DFT results

1. Ge atom dissolved interstitially in amorphous Ta<sub>50</sub>C<sub>25</sub>N<sub>25</sub>, largest-void insertion with ionic relaxation, mean of the per-site values: RPBE on r²SCAN geometries (remark: not checked against measurements; a learned potential made the glass; the glass settled further at some sites) solution energy with respect to elemental bulk Ge 1.01 eV
2. TaN (P-62m), Mn on Ta's site, the lowest of the inequivalent sites: RPBE on r²SCAN geometries (remark: not checked against measurements; may not be converged with the cell's size) solution energy of Mn relative to bulk Mn and bulk Ta 1.65 eV
3. cubic AlMo<sub>3</sub> (Pm-3n, no. 223), Ta on the Mo site: r2SCAN meta-GGA (remark: not checked against measurements) solution energy of Ta relative to bulk Ta and bulk Mo -0.16 eV
4. orthorhombic ZrSi<sub>2</sub> (zirconium disilicide) (Cmcm, no. 63), Ca on the Zr site, element-rich limits at μ<sub>i</sub> = μ<sub>i</sub>(pure element) or where a vacancy formation energy reaches zero, other compounds neglected: optB86b-vdW on r²SCAN geometries (remark: not checked against measurements) solution energy of Ca under Zr-rich conditions, relative to bulk Ca 1.53 eV, solution energy of Ca under Si-rich conditions, relative to bulk Ca -0.48 eV
5. tetragonal MoSi<sub>2</sub> (molybdenum disilicide) (I4/mmm, no. 139), Ca on the Mo site, element-rich limits at μ<sub>i</sub> = μ<sub>i</sub>(pure element) or where a vacancy formation energy reaches zero, other compounds neglected: PBEsol on r²SCAN geometries (remark: not checked against measurements; may not be converged with the cell's size) solution energy of Ca under Mo-rich conditions, relative to bulk Ca 4.36 eV, solution energy of Ca under Si-rich conditions, relative to bulk Ca 2.56 eV
6. TiSi (Pnma), Ge on Si's site: r2SCAN meta-GGA (remark: not checked against measurements) solution energy of Ge relative to bulk Ge and bulk Si 0.40 eV
7. V2N (P-31m), interstitial Ga: PBEsol on r²SCAN geometries (remark: not checked against measurements) Ga defect formation energy (reference: elemental bulk Ga) 5.04 eV
8. Ir atom dissolved interstitially in amorphous Na<sub>2</sub>Si<sub>2</sub>O<sub>5</sub>, total charge +3, E<sub>F</sub> halfway between the band edges, sample mean over cells with the metal at each cell's lowest-energy site: r2SCAN meta-GGA (remark: not checked against measurements; a learned potential made the glass) solution energy with respect to elemental bulk Ir 5.06 eV, solution energy relative to a free Ir atom -2.05 eV
9. Be atom dissolved interstitially in amorphous Ta<sub>50</sub>C<sub>25</sub>N<sub>25</sub>, largest-void insertion with ionic relaxation, mean of the per-site values: RPBE on r²SCAN geometries (remark: not checked against measurements; a learned potential made the glass; the glass settled further at some sites; an estimate, as the glass settled further at some sites) solution energy with respect to elemental bulk Be -0.16 eV
10. W2N (I41/amd), interstitial V: PBEsol on r²SCAN geometries (remark: not checked against measurements; the host's order may not be its lowest) V defect formation energy (reference: elemental bulk V) 5.85 eV
11. Y atom dissolved interstitially in amorphous W<sub>4</sub>N, largest-void insertion with ionic relaxation, mean of the per-site values: RPBE on r²SCAN geometries (remark: not checked against measurements; a learned potential made the glass) solution energy with respect to elemental bulk Y 0.67 eV
12. an extra Ag atom in amorphous InGaZnO4, charge +2, Fermi level at mid-gap, mean over cells' lowest sites: DD-PBE0 on r²SCAN geometries (remark: not checked against measurements; a learned potential made the glass) solution energy relative to a free Ag atom -2.06 eV
13. Na atom dissolved interstitially in amorphous HfSiO<sub>4</sub>, total charge +1, E<sub>F</sub> halfway between the band edges, sample mean over cells with the metal at each cell's lowest-energy site: r²SCAN+rVV10 on r²SCAN geometries (remark: not checked against measurements; a learned potential made the glass; the glass settled further in some cells) solution energy with respect to elemental bulk Na -2.84 eV, solution energy relative to a free Na atom -3.98 eV
14. tetragonal Mo<sub>2</sub>N (dimolybdenum nitride) (I4<sub>1</sub>/amd, no. 141), K on the Mo site: PBEsol on r²SCAN geometries (remark: not checked against measurements; the host's order may not be its lowest; the perfect host can distort, which makes this less sure) solution energy of K relative to bulk K and bulk Mo 3.21 eV
15. cubic Mo<sub>3</sub>Si (trimolybdenum silicide) (Pm-3n, no. 223), K on the Si site, element-rich limits at μ<sub>i</sub> = μ<sub>i</sub>(pure element) or where a vacancy formation energy reaches zero, other compounds neglected: RPBE on r²SCAN geometries (remark: not checked against measurements) solution energy of K under Mo-rich conditions, relative to bulk K 7.81 eV, solution energy of K under Si-rich conditions, relative to bulk K 9.03 eV
16. cubic AuAl<sub>2</sub> (purple gold) (Fm-3m, no. 225), W on the Au site: RPBE on r²SCAN geometries (remark: not checked against measurements) solution energy of W relative to bulk W and bulk Au 3.21 eV
17. vitreous GeSe<sub>2</sub>, one CO molecule, lowest-energy solute site in one amorphous cell, centred 3.63 Å from the nearest atom of the solute-free host, minimum solute–host separation r(C–Se) = 3.45 Å: r²SCAN on r²SCAN+rVV10 geometries (remark: not checked against measurements; a learned potential made the glass) solution energy E<sub>sol</sub> (gas-phase reference, negative = bound) -0.06 eV
18. cubic ZrN (zirconium mononitride) (Fm-3m, no. 225), Rh on the Zr site: PBEsol on r²SCAN geometries (remark: not checked against measurements) solution energy of Rh relative to bulk Rh and bulk Zr 4.85 eV
19. Na atom dissolved interstitially in amorphous Ni<sub>50</sub>Zr<sub>50</sub>, largest-void insertion with ionic relaxation, mean of the per-site values: r2SCAN meta-GGA (remark: not checked against measurements; a learned potential made the glass) solution energy with respect to elemental bulk Na 2.12 eV
20. ZrC (Fm-3m), interstitial Co: RPBE on r²SCAN geometries (remark: not checked against measurements) Co defect formation energy (reference: elemental bulk Co) 5.07 eV
21. Ga atom dissolved interstitially in amorphous Ti<sub>42</sub>Si<sub>8</sub>N<sub>50</sub>, largest-void insertion with ionic relaxation, mean of the per-site values: PBEsol on r²SCAN geometries (remark: not checked against measurements; a learned potential made the glass; the glass settled further at some sites) solution energy with respect to elemental bulk Ga 0.10 eV
22. HfB2 (P6/mmm), Mn on Hf's site: r2SCAN meta-GGA (remark: not checked against measurements; may not be converged with the cell's size) solution energy of Mn relative to bulk Mn and bulk Hf 2.91 eV
23. cubic W (tungsten) (Pm-3n, no. 223), Br interstitial defect, lowest-energy site, Br coordinated by 5 W, Br from HBr with H<sub>2</sub> released: r²SCAN+rVV10 on rescaled r²SCAN geometries (remark: not checked against measurements) solution energy E<sub>sol</sub> excluding zero-point energy 9.61 eV, energy of solution corrected for zero-point vibrations using r2SCAN frequencies 9.63 eV
24. Ta5N6 (P63/mcm), Co on N's site: PBEsol on r²SCAN geometries (remark: not checked against measurements) E<sub>sol</sub>(Co) vs. bulk Co and N<sub>2</sub> 3.50 eV